monoclinic Cs2ThI4Br2 (C2/m) was studied in PBEsol, where its highest zone-centre vibration of the computed cell equals 192.5 cm⁻¹ and its energy of mixing from Cs2ThI6 and Cs2ThBr6 in the P-3m1 structure equals 1.839 meV/atom. orthorhombic FrCsRhF5 (Pmmm) was studied in r2SCAN, where its highest zone-centre vibration of the computed cell equals 512.1 cm⁻¹. Within PET-OMAD-S (machine-learned potential), tetragonal TaNb5Ru2 (I4/mmm) is found to have a highest zone-centre vibration of the computed cell of 224.0 cm⁻¹ and an energy of mixing from Ta3Ru and Nb3Ru in the P4/mmm structure of 17.22 meV/atom. Within PET-OMAD-S (machine-learned potential), monoclinic ScGa2 (P21/m) is found to have a highest zone-centre vibration of the computed cell of 264.0 cm⁻¹. Within r2SCAN, zinc-blende CaTe is found to have a highest zone-centre vibration of the computed cell of 202.2 cm⁻¹. Within HSE06, monoclinic CaMgHfZrN4 (P2/m) is found to have a highest zone-centre vibration of the computed cell of 680.1 cm⁻¹ and an energy of mixing from Mg2HfZrN4 and Ca2HfZrN4 in the P2/m structure of 40.56 meV/atom. Within r2SCAN+D3(BJ), Hg3Sb2Cl2 (P-1) is found to have a highest zone-centre vibration of the computed cell of 267.8 cm⁻¹. tetragonal Cs2Rb2OIBr (I4mm) was studied in r2SCAN, where its highest zone-centre vibration of the computed cell equals 240.4 cm⁻¹ and its energy of mixing from Cs2Rb2OBr2 and Cs2Rb2OI2 in the I4/mmm structure equals 3.143 meV/atom. Within r2SCAN+D3(BJ), SbP3S2Se4 (Cm) is found to have a highest zone-centre vibration of the computed cell of 484.9 cm⁻¹. Within PBEsol, tetragonal Ba2H2AtCl (P4mm) is found to have a highest zone-centre vibration of the computed cell of 980.5 cm⁻¹. Within r2SCAN, B2 MnRh (remark: not the ground state; doubtful) is found to have a highest zone-centre vibration of the computed cell of 214.1 cm⁻¹. Within r2SCAN, zircon-type YAsO4 is found to have a highest zone-centre vibration of the computed cell of 895.1 cm⁻¹. Within PBEsol, B2 YAu is found to have a highest zone-centre vibration of the computed cell of 160.9 cm⁻¹, a Poisson's ratio (Hill average) of 0.342, a longitudinal speed of sound in a polycrystal of 3.650 km/s, a transverse speed of sound in a polycrystal of 1.790 km/s and an elastic Debye temperature of 212.6 K. orthorhombic AgInTeSe (I212121) was studied in WC, where its highest zone-centre vibration of the computed cell equals 195.4 cm⁻¹ and its energy of mixing from AgInTe2 and AgInSe2 in the I-42d structure equals 9.586 meV/atom. TiAgIn (F-43m) was studied in PET-MAD-S 1.6 (machine-learned potential), where its highest zone-centre vibration of the computed cell equals 218.8 cm⁻¹. Ca2FeO3 (Immm) was studied in PBEsol (remark: not the ground state; doubtful: it relaxed to a cell whose proportions differ from the given one's by over 8%), where its highest zone-centre vibration of the computed cell equals 502.1 cm⁻¹ and its largest spin moment on one atom equals 3.422 μB.